Calculated properties

Task: estimate the DFT-r2SCAN result for Ag3Sc3Ge2Si in P-62m.
Answer: L* (CIELAB colour) 75, a* value -1, CIELAB b* (+ yellow, − blue) 1 and CIELAB chroma C* 1

Q: What does DFT-r2SCAN give for YAu2GaAl in P4/nmm?
A: The L* (CIELAB colour) is 79, the a* value is 1, the CIELAB b* (+ yellow, − blue) is 9 and the CIELAB chroma C* is 9.

Task: estimate the DFT-r2SCAN result for Ga3Ir2RuZr3 in P-62m.
Answer: L* (CIELAB colour) 75, a* value -4, CIELAB b* (+ yellow, − blue) -2 and CIELAB chroma C* 4

Task: estimate the DFT-r2SCAN result for Co2YSiP in I4mm.
Answer: L* (CIELAB colour) 68, a* value 2, CIELAB b* (+ yellow, − blue) 0.00 and CIELAB chroma C* 2

Q: What does DFT-r2SCAN give for Ga9ZnY2 in P4/mmm?
A: The L* (CIELAB colour) is 90, the a* value is 0.00, the CIELAB b* (+ yellow, − blue) is -1 and the CIELAB chroma C* is 1.

Task: estimate the DFT-r2SCAN result for ErCdGa in P-62m.
Answer: L* (CIELAB colour) 79, a* value 1, CIELAB b* (+ yellow, − blue) -3 and CIELAB chroma C* 3

Q: What does DFT-r2SCAN give for Pd2BaSi in R-3m?
A: The L* (CIELAB colour) is 76, the a* value is 0.00, the CIELAB b* (+ yellow, − blue) is 5 and the CIELAB chroma C* is 5.

Task: estimate the DFT-r2SCAN result for Cu3TiSe4 in P-43m.
Answer: L* (CIELAB colour) 58, a* value -3, CIELAB b* (+ yellow, − blue) -9 and CIELAB chroma C* 9

Task: estimate the DFT-r2SCAN result for In2Sc3 in R-3m.
Answer: L* (CIELAB colour) 75, a* value -1, CIELAB b* (+ yellow, − blue) -2 and CIELAB chroma C* 2

Q: What does DFT-r2SCAN give for CuSr3Ba in Pm-3m?
A: The L* (CIELAB colour) is 85, the a* value is -6, the CIELAB b* (+ yellow, − blue) is 20 and the CIELAB chroma C* is 20.

Task: estimate the DFT-r2SCAN result for AuPdCa2N in P4/mmm.
Answer: L* (CIELAB colour) 77, a* value 3, CIELAB b* (+ yellow, − blue) 11 and CIELAB chroma C* 11

Q: What does DFT-r2SCAN give for CuLa in Pnma?
A: The L* (CIELAB colour) is 83, the a* value is -3, the CIELAB b* (+ yellow, − blue) is 11 and the CIELAB chroma C* is 12.